DFT results

| Formula | Space group | System | Functional | Remark | Result |
|---|---|---|---|---|---|
| cubic GaAs | - | vacancy–C complex (V_As–C_As), charge -1, spin 1/2, about C1 symmetry, nucleus: As with 4 Ga at 2.44 to 2.51 Å, 2.48 Å from the atom with the most spin | r²SCAN on HSE06 geometries | this charge is never the stable one | eQV_zz/h at the ⁷⁵As nucleus 38.5 MHz; net unpaired spin inside the atomic Voronoi polyhedron 0.061 electrons |
| reaction Mo(PhEt)2* → Mo(cyclo[C(CHCH3)CHCHCHCHCH])(PhEt)* + H* on Mo(321) precovered with 7.8 O per nm² | - | 1.67 nm² cell, PhEt: ethylbenzene | harmonic transition-state theory on rev-vdW-DF2 | this method missed its lab check on clean surfaces' barriers; may be too fast, as any rise to the separated fragments isn't counted | log10 of the reactive sticking probability at 300 °C, assuming no blocking by the layer 0.0 |
| otherwise H-terminated GaN(0001) under −3.0% in-plane strain | - | reaction NH3(g) + CH3* → NH2* + CH4(g) (exchange with a surface group; the molecule's H atom bonds to the surface group's C atom, and the rest of the molecule stays on the surface) at a surface Ga atom, H on three top atoms in four, a neighbouring Ga bears H, 0.99 nm² cell | rev-vdW-DF2//r²SCAN+rVV10 | not checked against measurements; includes a rearrangement after desorption | desorption energy E_des (gaseous product) -0.32 eV |
| Al3Ru2 | I4/mmm | Pd diffusion by exchange with a vacancy, on Ru's site, paired with a vacancy of Ru, rich limits set by the pure elements or spontaneous vacancies, ignoring other compounds | RPBE on r²SCAN geometries | the same calculation in r2SCAN missed its lab check; an upper bound; diffusion in real samples may be far faster | activation energy for diffusion including vacancy formation in the ruthenium-rich limit 5.24 eV; activation energy for diffusion including vacancy formation in the aluminum-rich limit 3.56 eV |